With WC, we obtain for SbTe2I (space group Pmma, No. 51) a formation energy of -0.18 eV per atom.

With DFT-PBE, we obtain for GeSi3O8 (space group Fmm2, No. 42) a calculated band gap of 4.84 eV.

With DFT-r2SCAN, we obtain for TiNbO4 (space group Cmmm, No. 65) (+2.25% shear strain between [010] and [001]) a calculated band gap of 0.00 eV.

With MACE-MPA-0 (machine-learned potential), we obtain for RuCo2Si6 (space group P-3m1, No. 164) a volume of 13.7 Å³ per atom.

Calculations on CsRbCu2Hf2N4 (space group I-42m, No. 121) (+1.5% biaxial strain in the (001) plane, other dimensions held) with HSEsol yield a calculated smallest direct gap of 1.759 eV.

With SevenNet-l3i5 (machine-learned potential), we obtain for AuGaAl (space group F-43m, No. 216) a bulk modulus of 84 GPa.

Calculations on Mg5CuO6 (space group C2/m, No. 12) with DFT-PBE yield a volume of 9.6 Å³ per atom.

Calculations on YSc2AlN4 (space group P2/m, No. 10) (-1.5% uniaxial strain along [010]) with DFT-PBEsol yield a lattice constant a of 5.529 Å, a lattice constant b of 3.133 Å, a lattice constant c of 5.570 Å, a density of 4.801 g/cm³, a mean distance to the nearest neighbour of 2.192 Å and a shortest distance from Sc to its first shell of neighbours of 2.179 Å.